Computed values

| formula | functional | d(Rh)_min at the bottom of the step [Å] | net Bader charge at the bottom of the step [e] | absolute value of the Hirshfeld magnetic moment at the step's foot [Bohr magnetons] |
|---|---|---|---|---|
| lone In adatom on stepped Rh(111) at the B step (triangular microfacet) | DFT (PBEsol) | 2.73 | 0.49 | 0.00 |